Simulation summary

Sc2Pd (Fd-3m) | GAM | calculated occupied-unoccupied gap: 0.000 eV
HgRbSbSe3 (P21/c), (001) surface, thickness t = 12.6 Å | PET-OMAD-S (machine-learned potential) | surface energy γ: 0.3 J/m2
LiPoO2Br (P21/m), (010) surface, thickness t = 6.1 Å | PBEsol | conduction band minimum below the vacuum level: 3.3 eV
Sn3Ge2Si (I-4m2), (100) surface, H-terminated 6.5 Å slab | LDA | ionization potential (IP): 4.6 eV
L12 CuAu3, Pd at the Cu position, 1 out of 8 | HSE06 | D(E) averaged from about 0.4 eV below to about 0.4 eV above EF: 0.236 states/eV per atom
Al7Ga2W2 (C2/m), (010) surface, thickness t = 12.2 Å | PBEsol | surface energy γ: 1.5 J/m2
Ga3PtY3 (P-1), neutral Ga vacancy (next to 1 Ga and 1 Pt), 28-atom cell, chemical potentials of the pure elements | HSE06 (remark: doubtful: it includes the strain energy of another functional's geometry) | E_f: 2.6 eV
Cr2WMo3Nb2N4 (I4mm) | SevenNet-l3i5 (machine-learned potential) | atomic volume: 12 Å3/atom
bismuth indate (BiInO3) (Pnma), Ti at the In position, 1 out of 8 | HSE06 | lattice constant a: 6.006 Å | unit-cell edge length b: 8.071 Å | c-axis length: 5.570 Å | average distance from the dopant site to its 6 nearest neighbors: 2.097 Å | change in average atomic volume: -1.228 %
AuLaO (R-3m), (11-20) surface, thickness t = 4.1 Å | r2SCAN | surface energy γ: 0.7 J/m2
Ga4NP2As (P-4m2), neutral Ga antisite on the As site, calculated in a cell of 32 atoms | r2SCAN (remark: doubtful: the moment doesn't fit the electron count, so bands are partly filled on this k-mesh) | cell spin magnetic moment: 0.667 μ_B | maximum site-projected spin moment: 0.093 μ_B
IrCuS2, slab cut parallel to the (11-20) plane, around 14 Å in thickness, indices relative to the ordered structure's axes, outermost Ir exchanged for Ti | HSE12 (remark: doubtful: this k-mesh is coarse for a metal) | vacuum work function: 4.3 eV